Calculated properties

Compound, Symmetry, Case, Functional, Result
tetragonal Ca4YSe5, No. 87, "(110)-oriented surface, film thickness 13.0 Å", HSE, mean density of states in a window of roughly ±0.2 eV centred on E_F 0.237 states/eV per atom
tetragonal Ta4VMo, No. 123, -, r²SCAN, calculated E_gap 0.00 eV